Computed values

Calculations on the (10-10) facet of scandium silver telluride ScAgTe₂ in P-3m1 (10.8 Å film) with r2SCAN+D3(BJ)-ATM yield an ionization energy of 5.26 eV.

With DFT (LDA), we obtain for Zn replacing In (site 2 of 3) in silver copper indium telluride Ag₃CuIn₄Te₈ in P-4 (1 in 8) a calculated ε(lowest unoccupied) − ε(highest occupied) of 0.000 eV.

Calculations on the (10-10) facet of intermetallic W₂Co₃Ni₃ in R32 (7.7 Å film) with DFT-PBEsol yield an electronic density of states near the Fermi level (within about 0.2 eV) of 1.022 states/eV per atom, a spin polarization near EF of -9.75 % and a largest local magnetic moment (spin contribution) of 1.116 μ_B.

Calculations on the cesium lead bromide Cs₂PbBr₄ in C2/m with DFT-PBEsol (remark: without LO-TO splitting) yield an ω_max(Γ) of 125 cm-1.

Calculations on the (11-20) surface of Y2NiZnO6 in R-3 (10.9 Å film) with DFT-PBEsol yield an electron affinity (EA) of 5.74 eV.

With r2SCAN+SOC, we obtain for the (110) facet of intermetallic NbW₃Mo₂ in Imma (4.0 Å film) (remark: doubtful: it includes the strain energy of another functional's geometry) a γ_surf of 3.33 J/m².

With rVV10, we obtain for Pt replacing Ir (next to 12 Ir) in intermetallic RuIr₃ in P-6m2 (1 in 27) an electronic density of states near the Fermi level (within about 0.4 eV) of 1.052 states/eV per atom.

With DFT-r2SCAN, we obtain for F replacing S (site 3 of 3) in enargite-type Cu₃SbS₄ (1 in 16) an electronic density of states near the Fermi level (within about 0.4 eV) of 0.324 states/eV per atom.

Calculations on a neutral Si monovacancy (8-fold site) in Co₇Ge₂Si₂ in P3m1 (33-atom cell) with DFT-HSE06 yield an electronic density of states near the Fermi level (within about 0.4 eV) of 0.271 states/eV per atom, a spin polarization near EF of 4.65 %, a total spin moment ms of the cell of 27.04 μ_B and a largest local magnetic moment (spin contribution) of 2.183 μ_B.

Calculations on Sn4PtS10 in C2/m with r2SCAN+D3(BJ) yield a hole effective mass (harmonic mean over directions) of 1.444 m0.

Calculations on the (010) facet of barium cobalt nitride Ba₂CoN₂ in C2/m (8.4 Å film) with DFT-r2SCAN (remark: doubtful: the cell isn't fully relaxed) yield a γ_surf of 0.53 J/m².

With DFT-PBEsol, we obtain for Y2Se3 in R-3c a bulk modulus B of 64 GPa.

With DFT-r2SCAN, we obtain for B substituting for Si (site 5 of 8) in Si8Ge3Sn5 in P1 (1 in 16) a lattice parameter along the a axis of 4.050 Å, a unit-cell edge length b of 9.180 Å, a c-axis lattice parameter of 10.81 Å, an average nearest-neighbor distance at the 4-coordinate dopant site of 2.107 Å and a lattice volume change on a per-atom basis of -2.882 %.

Calculations on a neutral Zn vacancy in Mg3Y3Zn2Al in P31m (27-atom cell) with DFT-r2SCAN yield an electronic density of states near the Fermi level (within about 0.4 eV) of 0.655 states/eV per atom.

With DFT-PBEsol, we obtain for Zr replacing In in wolframite indium niobate (1 in 4) (remark: doubtful) a total spin moment ms of the cell of 0.000 μ_B and a largest local magnetic moment (spin contribution) of 0.000 μ_B.

With DFT (LDA), we obtain for a neutral Ti monovacancy in titanium silicide Ti₂Si₃ in P6₃/mmc (40-atom cell, Si-rich) (remark: doubtful: it includes the strain energy of another functional's geometry) a formation energy of 2.29 eV.

With DFT (LDA), we obtain for L12 TiCo₃ in Pm-3m an electronic density of states near the Fermi level (within about 0.4 eV) of 1.526 states/eV per atom, a spin polarization near EF of -10.69 % and a largest local magnetic moment (spin contribution) of 0.238 μ_B.

Experimentally, undoped Y2S3 (monoclinic, P21/m) has a band gap of 2.58 eV. Calculations on As replacing S (5-fold site) in yttrium sulfide in Pnma (4.17% As) with DFT-HSE06 yield a calculated largest Eg near the Fermi energy of 1.189 eV, a calculated ε(lowest unoccupied) − ε(highest occupied) of 1.189 eV, a total spin moment ms of the cell of 1 μ_B and a largest local magnetic moment (spin contribution) of 0.469 μ_B.

With DFT-PBEsol, we obtain for the (110) facet of intermetallic RuPt in P4/mmm (5.7 Å film) a γ_surf of 2.76 J/m².

With WC, we obtain for Y substituting for La (site 2 of 3) in La2O3 in R-3 (1 in 12) (remark: doubtful: it includes the strain energy of another functional's geometry) a substitution energy E_sub of -0.45 eV.

Calculations on the (100) facet of intermetallic VRh in Cmmm (8.6 Å film) with DFT-PBEsol yield an electronic density of states near the Fermi level (within about 0.2 eV) of 1.204 states/eV per atom.

With r2SCAN+D3(BJ), we obtain for Te replacing I in Li₂YO₆I in R-3 (1 in 4) a calculated largest Eg near the Fermi energy of 3.544 eV and a calculated ε(lowest unoccupied) − ε(highest occupied) of 0.000 eV.

With DFT-r2SCAN, we obtain for the (100) surface of SrInP in Pnma (11.1 Å film) a γ_surf of 0.83 J/m².

With DFT-r2SCAN, we obtain for Pt replacing Co (6-fold site) in intermetallic Nb₃Mn₂Co₇ in C2/m (1 in 21) a lattice parameter along the a axis of 8.337 Å, a unit-cell edge length b of 4.813 Å, a c-axis lattice parameter of 8.365 Å, an average nearest-neighbor distance at the 6-coordinate dopant site of 2.450 Å and a lattice volume change on a per-atom basis of 1.320 %.